First-principles data

## CuInP2S6 (monolayer, structure type CuInP2S6), biaxial strain ε = -1%, optimized from a polar starting geometry, P↑
r2SCAN+rVV10 results
remark: not checked against measurements
calculated band gap: 2.16 eV

## HfO2 in the antipolar Pbca phase with W substituting on 6.25% of cation sites and cation vacancies on 3.12% of cation sites compensating the charge, fully relaxed, single Hf29W2O64 SQS
r2SCAN+rVV10 results
remark: not checked against measurements
calculated band gap (counting any defect levels): 2.95 eV

## wurtzite GaN alloyed with Sc at 29.2% of the cation sites, fully relaxed, single Ga34Sc14N48 SQS
DFT (LDA) results
remark: the same calculation in HSE06 missed its lab check
calculated band gap (counting any defect levels): 2.68 eV

## Pbcn-phase Hf0.5Zr0.5O2 with In and Nb substituting 12.5% and 12.5% of the cations, respectively, fully relaxed, single Hf12Zr12In4Nb4O64 SQS
DFT-PBEsol results
remark: not checked against measurements
calculated band gap (counting any defect levels): 3.48 eV

## w-MgS with a 180° domain wall on (10-10), IDB* (zigzag) inversion domain wall, biaxial strain +3% normal to the polar axis
HSE06 on r2SCAN+rVV10 geometries results
remark: not checked against measurements; small changes of the gap are unreliable
calculated band gap (of a single domain, on the supercell's k-mesh): 4.13 eV
calculated band gap (with the walls, on the supercell's k-mesh): 4.10 eV
VBM shift relative to a single domain: 0.04 eV
Ec − Ec(single domain): 0.00 eV

## polar orthorhombic (Pca21) Hf0.5Zr0.5O2 with Sc on 12.5% of the cation sites and Ta on 12.5% of the cation sites, fully relaxed, single Hf12Zr12Sc4Ta4O64 SQS
DFT-HSE06 results
remark: not checked against measurements
calculated band gap (counting any defect levels): 5.27 eV

## TiO2 (anatase, 8 f.u.) with 2 of the Ti sites occupied by Al and 1 of the O sites vacant, (001) epilayer, -2% biaxial strain, most stable atomic arrangement identified, sp. gr. P1
HSE06 on r2SCAN+rVV10 geometries results
remark: not checked against measurements; the anatase cell is partly reconstructed; functionals give different forms of the anatase cell
calculated band gap: 4.31 eV

## t-ZrO2 (space group P42/nmc) co-doped with 12.5% Gd and 6.25% Ce on cation sites plus 3.12% compensating V_O per O site, fully relaxed, single Zr26Gd4Ce2O62 SQS
DFT-HSE06 results
remark: not checked against measurements; the tetragonal cell is distorted, and is tetragonal only on average; 4f levels left out
calculated band gap (counting any defect levels): 3.83 eV